formula, space group, functional, result
monoclinic (NH4)2PaF7 (ammonium heptafluoroprotactinate), P2_1/c, r²SCAN shifted to the HSE06 gap with spin–orbit coupling, refractive index at long wavelengths 1.55; electronic permittivity 2.41; refractive index at 589 nm 1.57; birefringence at long wavelengths 0.027; birefringence at 589 nm 0.030; Abbe number 58
Sr3Ca4Sn3N2, Cmmm, DFT-r2SCAN, colour CIELAB (L*) 69; colour CIELAB (a*) -4; colour CIELAB (b*) 1; colour CIELAB (C*) 4
monoclinic CsSi(P2O7)F, P2_1, DFT-HSE06, calculated band gap 7.27 eV
rhombohedral Cs2SrAs2O6, R-3m, r²SCAN shifted to the HSE06 gap, refractive index at 589 nm (across c) 1.77; refractive index at 589 nm (along c) 1.80
triclinic Mn13Fe2, P-1, DFT-r2SCAN, elastic constant (C44) 92.7 GPa; elastic constant (C55) 39.8 GPa; elastic constant (C66) 86.0 GPa; elastic constant (C14) 4.2 GPa; elastic constant (C15) 4.7 GPa; elastic constant (C16) -13.3 GPa
C5H8N2O5, P-1, r²SCAN+rVV10, energy above hull 107 meV/atom; cohesive energy 4.74 eV/atom; density 1.75 g/cm³
monoclinic BaRh4S8, C2/m, DFT-r2SCAN, electron mass (at 8° from c) 0.61 m_e; electron mass (along b) 1.0 m_e; electron mass (at 8° from the normal to the bc plane) 3.8 m_e
cubic CaPtP, P2_13, DFT-r2SCAN, mean Bader charge (Ca) 1.43 e; mean Bader charge (Pt) -0.93 e; mean Bader charge (P) -0.50 e